First-principles data

| Compound | System | Functional | Remark | Result |
|---|---|---|---|---|
| amorphous InZnO_x (In/Zn = 2/1) | Zn atom (bonded to 6 O; to 5 O without the defect; 2.62 Å from the defect) at interstitial H (charge -1; as a hydroxyl; nearest metals Zn at 2.4 Å, Zn at 2.5 Å, Zn at 2.5 Å, Zn at 2.6 Å and In at 3.0 Å) | HSE06 on r2SCAN geometries | such values missed their lab check; a learned potential made the glass; it may ionize in a larger cell; metals trap two of the electrons, and in HSE06 such forms are almost never as stable as charge +1 | quadrupole coupling C_Q of ⁶⁷Zn -15.5 MHz |
| amorphous InGaZnO_x (In/Ga/Zn molar ratio 4/1/1) | Zn atom (bonded to 5 O at 1.97 to 2.27 Å), undefected host, quenched structure no. 7 | LAK on r2SCAN geometries | such values missed their lab check; a learned potential made the glass | quadrupole coupling C_Q of ⁶⁷Zn -16.7 MHz |
| amorphous InZnO_x (In/Zn = 1/2) | Zn atom (neighbours O at 1.92, 1.94, 2.01 and 2.11 Å; nearest metal Zn at 2.67 Å; 2.46 Å from the defect) at an O vacancy (charge +2; the missing O was bonded to 5 Zn; nearest metals Zn at 2.0 Å, Zn at 2.1 Å, Zn at 2.1 Å, Zn at 2.5 Å and Zn at 2.5 Å) | LAK on r2SCAN geometries | such values missed their lab check; a learned potential made the glass; includes a lasting rearrangement of the glass | quadrupole coupling C_Q of ⁶⁷Zn 22.4 MHz; field-gradient asymmetry η 0.80 |
| amorphous GaZnO_x (Ga/Zn = 1/1) | Zn atom (bonded to 4 O; 2.28 Å from the defect) at interstitial H (charge -1; as a hydroxyl; nearest metals Zn at 2.3 Å, Zn at 2.5 Å, Zn at 2.6 Å, Zn at 2.6 Å and Ga at 2.8 Å) | r2SCAN | such values missed their lab check; a learned potential made the glass; metals trap two of the electrons | quadrupole coupling C_Q of ⁶⁷Zn -18.0 MHz; field-gradient asymmetry η 0.83 |